DFT results

Formula & Symmetry & Method & Result \\
\hline
CuNaKBr$_{4}$ & P2$_{1}$/m, #11 & r²SCAN+U+rVV10 & mean field temperature 197 K; Curie Weiss temperature -190 K; magnon bandwidth 103 meV; fastest magnon speed 96 km/s \\
Ga$_{2}$Co$_{2}$Sr & Fddd, #70 & DFT-r2SCAN & electrons per atom (filled shells, Co 3d) 7.9; band centre from the Fermi level (filled shells, Co 3d) -1.75 eV; electrons per atom (filled shells, Ga 4s) 1.4; band centre from the Fermi level (filled shells, Ga 4s) -6.46 eV; electrons per atom (filled shells, Ga 4p) 2.5; band centre from the Fermi level (filled shells, Ga 4p) -2.37 eV \\